Simulation summary

formula; symmetry; case; theory; remark; result
aluminium nitride; -; defect pair of an yttrium substitutional on aluminum and the nitrogen vacancy, charge +2, spin 1/2, about Cs symmetry, nucleus: Al with 4 N at 1.88 to 1.94 Å, 2.95 Å from the atom with the most spin, mean of 2 alike; PBEsol on HSE06 geometries; -; "aluminum-27 nuclear quadrupole coupling eQV_zz/h 3.82 MHz; net spin within the atom's Voronoi cell 0.004 electrons"
Ga₂O₃ in the amorphous phase; -; "O atom (bonded to 3 Ga; 2.65 Å from the defect) at an O vacancy holding two H (charge +2; as one H on metal and a hydroxyl; the missing O was bonded to 3 Ga; nearest metals Ga at 1.8 Å, Ga at 1.9 Å, Ga at 2.3 Å, Ga at 3.0 Å and Ga at 3.7 Å)"; LAK on r²SCAN geometries; "such values missed their lab check; a learned potential made the glass"; NQCC C_Q for ¹⁷O 6.53 MHz
TS1 (Zr(OH)₂F-OZr(OH)₃ + HF, Zr–O cleavage, ZrO₂ cluster model, aq.); -; "3 further explicit waters, etchant at 1 mol/L, a path on which the metal first binds the new group; at this point: Zr-F forms"; B3LYP-D4/C-PCM; -; "r(Zr–O_leaving) 1.961 angstrom; imaginary-mode frequency νi (magnitude) 85 cm⁻¹; length of the forming Zr–F bond 3.096 angstrom; angle between the incoming and leaving groups at the reaction center 81 degrees"
bare (110) surface of In₀.₅Ga₀.₅As; -; "etch step *GaBr + HBr(g) → *GaBr-Br + H (on 1 As), where Br is shared with Ga (HBr splitting its H-Br bond; once the site has reacted with 1 HBr), 1.46 nm² cell"; r²SCAN+rVV10; the alloy is an ordered stand-in; new Ga-Br bond length in the product 2.52 angstrom
SiO₂ (amorphous, surface OH: 4.1 nm⁻²); -; "band of the symmetric C-H stretch of CH2 bonded to C and N (the higher in wavenumber of 2 such; one mode per cell) at the reacting site before the step (O)2Hf(NEtMe)2* + H2O → (O)2Hf(NEtMe)(OH)* + HNEtMe (earlier: Hf(NEtMe)4 binds at O-H and loses NEtMe as HNEtMe, then the grafted group loses NEtMe as HNEtMe to another O-H), 1.5 nm² cell"; PBEsol; one small patch, and a learned potential made the glass; average length of the stretching bonds 1.110 angstrom
o-hafnium(IV) oxide; Pca2₁, orthorhombic; defect pair of a carbon substitutional on oxygen and the oxygen vacancy, charge +3, spin 1/2, on the O site with 3 Hf at a mean 2.10 Å and the O site with 4 Hf at a mean 2.18 Å, about C1 symmetry, nucleus: O with 1 C at 1.40 Å and 3 Hf at 2.07 to 2.61 Å, 1.4 Å from the atom with the most spin; PBEsol on HSE06 geometries; the electron may be partly the host's own; "¹⁷O isotropic hyperfine coupling constant -4.59 MHz; A_dip(¹⁷O) (A∥ = A_iso + 2A_dip) -18.0 MHz; eQV_zz/h at the ¹⁷O nucleus -6.50 MHz; net spin within the atom's Voronoi cell 0.110 electrons"
bixbyite diindium trioxide; -; bismuth substitutional on indium, C2-symmetric In site, charge +2, no free-carrier scattering, 1e20 defects/cm³; r²SCAN + T-matrix and Boltzmann transport; this method missed its lab check on dopants that give free carriers; phonon thermal conductivity at 300 K with the defect's mass mismatch but unchanged force constants 12.3 W/m-K
magnesium monoxide; -; defect pair of a lithium substitutional on magnesium and a nitrogen substitutional on oxygen, charge +3, Cs symmetry, local vibrational mode: the 3rd highest of 3, shared by the defect's Li and N; RPBE at r²SCAN's lattice; its lab check passed, but had no case like this; harmonic wavenumber ν̃ 759 cm⁻¹
second transition structure along the aqueous pathway for H₃O⁺-assisted Ge–O scission by HF in GeO₂ modeled as a Ge(OGeH₃)₂(OH)-OGeH₃ cluster; -; "3 further explicit waters, etchant at 1 mol/L, its parts already together, associative path; at this point: Ge-O breaks"; ωB97M-V/SMD//B3LYP-D4; -; "Wiberg bond index of the Ge–O bond to the leaving group 0.14; partial charge on the central Ge from IAO population analysis 1.78 e; q_IAO(leaving O) -0.80 e"
SiCl₂F₂* → SiCl₂F* + F* on Ru/Si-terminated CsCl-type RuSi(110) with 12.3 F/nm² preadsorbed; -; 0.97 nm² cell; optB88-vdW//rev-vdW-DF2; "the same calculation in rev-vdW-DF2 missed its lab check on clean surfaces' barriers; the surface itself rearranges; the layer rearranges into a lower form than its reference; the layer has a lower arrangement that the search missed; counts from the reactant's rearranged layer; may include a further rebuilding of the surface; only an estimate, as no saddle converged"; Ea from the adsorbed reactant 2.32 eV
a Si vacancy near the interface of SiO2 on 4H-SiC(1-100); -; 1.9 Å into the 4H-SiC from interface 1, at a site bonded to 4 C; TASK; "one site in one model; the defect moves or rebonds away from this site; a broken-symmetry spin state; the same calculation in HSE06 missed its lab check"; ε(0/-2) − E_VBM, 4H-SiC 1.78 eV
Si(NHSiH₃)₂F-NHSiH₃ + CH3COOH in aqueous solution, Si-N bond cleavage (silicon nitride cluster model); -; 3 further explicit waters, etchant at 1 mol/L, associative path; ωB97M-V/SMD//B3LYP-D4; this method missed its lab check; "Eel(reactant complex) − Eel(separated reactants) -33.4 kJ mol⁻¹; electronic energy of the Si–O bond-forming first transition state with respect to the separated reactants -8.3 kJ mol⁻¹; electronic energy change on forming the intermediate adduct from the isolated reactants -52.4 kJ mol⁻¹; Eel(TS2, Si–N cleavage) − Eel(separated reactants) -19.7 kJ mol⁻¹; electronic energy of the exit-channel complex relative to the separated-reactant asymptote -76.7 kJ mol⁻¹"
F-covered RuAl(110) (4.0 F/nm² on the terrace); -; etch step *RuF2 + *F → RuF3(g) (the Ru is an adatom, and takes F from the terrace), 1.00 nm² cell; rev-vdW-DF2//r²SCAN+rVV10; "not checked against measurements; a higher saddle may lie on the way; a structure isn't fully relaxed; its electronic state is in doubt; r2SCAN+rVV10's magnetism here may be an artefact; the open-shell product is less sure"; maximum energy climb along the path through desorption, from any state to a later one 5.34 eV
gas-phase reaction RuCp2 + Si(OCH3)(OSiH3)3 → Ru(CH3O)Cp + Si(OSiH3)3(cyclo[CHCHCHCHCH]); -; "second reactant: a molecular model of a methoxy group; surface modeled: silica"; ωB97M-V//ωB97X-D3(BJ); not checked against measurements; "enthalpy change of the reaction at 298 K 343.7 kJ mol⁻¹; Gibbs free energy of reaction at 100 °C and 1 bar 330.8 kJ mol⁻¹; Gibbs free energy of reaction at 200 °C and 1 bar 327.2 kJ mol⁻¹; Gibbs free energy of reaction at 300 °C and 1 bar 323.6 kJ mol⁻¹; Gibbs free energy of reaction at 400 °C and 1 bar 320.0 kJ mol⁻¹"
N at a subsurface interstitial site of Ru(101̄1); -; the most weakly bound atom of an adsorbed layer of 4.5 N atoms/nm² (3 per cell), with the others left on the surface, most stable site up to 2.15 Å deep; rev-vdW-DF2; -; "lowest of the three vibrational frequencies of N (host atoms fixed) 290 cm⁻¹; intermediate frequency among the three frozen-host vibrational modes of the nitrogen atom 415 cm⁻¹; highest of the three vibrational frequencies of N (host atoms fixed) 718 cm⁻¹"
amorphous In-Ga oxide (In:Ga = 2:1); -; "Ga atom (bonded to 4 O; 3.47 Å from the defect) at interstitial H (charge +1; as a hydroxyl; nearest metals In at 2.5 Å, In at 2.6 Å, Ga at 2.6 Å, In at 3.0 Å and In at 3.3 Å)"; r²SCAN; "not checked against measurements; a learned potential made the glass; without the cell's charged background, about 0.2 eV higher per unit of positive charge; with the core hole its sign may differ"; "initial-state chemical shift of the Ga 1s binding energy from its mean in the defect-free film 0.23 eV; initial-state ΔBE(Ga 1s) vs. the same atom without the defect 0.20 eV"